DFT-PBEsol gives the (100) surface plane of Sc$_5$Bi (Cmmm, no. 65) (t$_{film}$ = 6.7 Å) a density of states within about 0.2 eV of the Fermi level of 1.906 states/eV per atom.
PET-OMat-S (machine-learned potential) gives Rh$_4$NiSi$_2$ (R$\bar{3}$m, no. 166) a bulk modulus of 207 GPa.
DFT-PBEsol predicts that Zn$_3$BiI$_3$ (Pm, no. 6) has a calculated band gap of 0.28 eV.
DFT-HSE06 gives a neutral Sn interstitial in CaSnN2 (I-42d) (32-atom cell, from the pure elements) (remark: doubtful: it includes the strain energy of another functional's geometry) a formation energy of 5.91 eV.
DFT-PBEsol predicts that CsKNa$_2$Te$_2$ (P$\bar{3}$m1, no. 164) has a formation energy of -0.98 eV/atom.
vdW-DF2 predicts that the (110) surface plane of V$_4$Mo$_5$ (C2/m, no. 12) (t$_{film}$ = 14.9 Å) has a work function of 4.34 eV.
DFT-r2SCAN gives a Co substitutional on Ni in CrMn$_2$Ni (Fm$\bar{3}$m, no. 225) (1-in-8 replacement) (remark: doubtful) a density of states within about 0.4 eV of the Fermi level of 0.715 states/eV per atom, a spin polarisation near the Fermi level of 8.97 %, a net spin moment of the cell of 43.77 μB and a largest spin moment on one atom of 3.379 μB.
DFT-PBEsol gives the (11-20) surface of BaCuTeO6 (P312) (5.1 Å film) a work function of 6.98 eV.
HSE12s predicts that the (11-20) surface of Ti2Ni3Si4 (P-3m1) (3.8 Å film) has a density of states within about 0.2 eV of the Fermi level of 0.497 states/eV per atom.
MACE-MPA-0 (machine-learned potential) gives a neutral Mg vacancy (next to 2 Cu, 2 La and 8 Mg) in Mg$_4$LaCu (P$\bar{6}$2m, no. 189) (54-atom supercell, referenced to the pure elements) a formation energy of 1.03 eV.
DFT-PBEsol predicts that the (010) surface plane of Ag$_3$Zn$_3$Ga$_2$ (C2/m, no. 12) (t$_{film}$ = 5.1 Å) has a surface energy of 0.96 J/m2.
DFT-HSE06 predicts that V$_2$Ti$_2$O$_7$ (P$\bar{1}$, no. 2) (remark: doubtful: the run may have ended in a false, metastable or unconverged electronic or spin state) has a formation energy of -2.92 eV/atom.
HISS gives the (100) surface plane of CoPdNi (C2/m, no. 12) (t$_{film}$ = 21.3 Å) (remark: doubtful: it includes the strain energy of another functional's geometry) a surface energy of 1.27 J/m2.
optB86b-vdW predicts that the (100) surface plane of ThSi2-type USi$_2$ (t$_{film}$ = 7.7 Å) has a density of states within about 0.2 eV of the Fermi level of 2.430 states/eV per atom.
DFT-r2SCAN gives W2Pt6CuAg3 (I4mm) a calculated band gap of 0.00 eV.
rev-vdW-DF2 predicts that the (110) surface of Ti2MoCu (Fm-3m) (8.7 Å film) has a work function of 4.55 eV.